First-principles data

InGaZnO4 (amorphous, low density, 5.53 g/cm³), O atom (bonded to 1 In and 2 Ga; 2.90 Å from the defect) at an O vacancy holding one H (charge -1; as H on metal; the missing O was bonded to 3 In and 1 Ga; nearest metals Ga at 1.9 Å, In at 2.6 Å, In at 2.7 Å, In at 3.1 Å and Ga at 3.2 Å) | r2SCAN meta-GGA (remark: such values missed their lab check; a learned potential made the glass; metals trap two of the electrons, and in HSE06 such forms are almost never as stable as charge +1; includes a lasting rearrangement of the glass) | ¹⁷O QCC (C_Q) 4.09 MHz | EFG asymmetry parameter η 0.13